Crystal & Case & Functional & Remark & Quadrupole coupling C_Q of ¹⁷O [MHz] \\
\hline
low-density non-crystalline InGaZnO4 (mass density 5.24 g/cm³) & O atom (bonded to 1 In, 1 Ga and 2 Zn at 1.94 to 2.22 Å), defect-free, quenched sample 1 & r²SCAN with semicore states & such values missed their lab check; a learned potential made the glass; the sign means little, as η is near 1 & 2.59 \\